{"compound": "In8P3As2Sb3", "space_group": "Pm", "method": "DFT-r2SCAN", "unit-cell parameter a [Å]": 7.597, "lattice constant b [Å]": 8.761, "lattice constant c [Å]": 7.605, "volumetric mass density [g/cm³]": 5.309, "avg. NN distance r_NN [Å]": 2.625, "interaxial angle β in the conventional cell [deg]": 109.4}
{"compound": "WO3", "space_group": "P4/mmm, no. 123", "system": "ε_biaxial = +2%, strain plane (001)", "method": "DFT-PBEsol", "unit-cell parameter a [Å]": 3.884, "lattice constant c [Å]": 3.798}
{"compound": "chalcostibite CuSbS2", "space_group": "Pnma", "system": "Pb substituting for Sb, 1 in 8", "method": "DFT-PBE", "unit-cell parameter a [Å]": 6.163, "lattice constant b [Å]": 3.855, "lattice constant c [Å]": 14.54, "average bond length at the dopant site (3 nearest neighbors) [Å]": 2.782, "volumetric strain based on volume per atom [%]": 1.339}
{"compound": "Ti2NbCN2", "space_group": "P-3m1, no. 164", "method": "DFT-PBE", "unit-cell parameter a [Å]": 3.055, "lattice constant c [Å]": 7.562}